We ran harmonic transition-state theory on r²SCAN+rVV10//rev-vdW-DF2 on the reaction Ir(EtCp)(cod)* + O* → Ir(cyclo[CCH2CH2CHCHCH2CH2CH])(EtCp)* + OH* on Ir(100) (cod: 1,5-cyclooctadiene) (remark: the same calculation in rev-vdW-DF2 missed its lab check on barriers; a lower minimum lies just before the saddle) and found that its log10(kf/s⁻¹) at 200 °C, per site at unit coverages is -5.4, its log10(kf/s⁻¹) at 300 °C, per site at unit coverages is -2.2 and its log10(kf/s⁻¹) at 400 °C, per site at unit coverages is 0.1.
We ran harmonic transition-state theory on r²SCAN+rVV10//rev-vdW-DF2 on the decomposition CH₃OH* → CH₃* + OH* at 1.3 PhEt nm⁻² precoverage on Ru(0001) (1.59 nm² cell, PhEt: ethylbenzene) (remark: the same calculation in rev-vdW-DF2 missed its lab check on clean surfaces' barriers; only an estimate, as no saddle converged) and found that its log10 kf(200 °C) in s⁻¹ is 1.1, its log10 kf(300 °C) in s⁻¹ is 3.0, its log10 kf(400 °C) in s⁻¹ is 4.3, its log10 of the reverse rate coefficient in s⁻¹ per surface site at 300 °C, for unit coverages of the reacting species is -5.9 and its log₁₀ of the reaction probability per gas-surface collision at 300 °C, without blocking by the layer is -6.8.
When the reaction Rh(acac)(CO)2* → Rh(acac)(CO)* + CO* on Rh(211) precovered with 7.3 CO per nm² (1.78 nm² cell, acac: acetylacetonate) is calculated with harmonic transition-state theory on RPBE//rev-vdW-DF2 (remark: may be too fast, as any rise to the separated fragments isn't counted; the reactant is unbound in this method, so this means little), the log10 kf(200 °C) in s⁻¹ is 12.1, the log10 kf(300 °C) in s⁻¹ is 12.2 and the log10 kf(400 °C) in s⁻¹ is 12.3.